DFT results

| Crystal | Space group | Functional | Remark | Mixing enthalpy with respect to I-4m2 NaPoSeS and I-4m2 LiPoSeS [meV/atom] |
|---|---|---|---|---|
| LiNaPo2S2Se2 | F222 | HSE06 | doubtful: it includes the strain energy of another functional's geometry | 1.983 |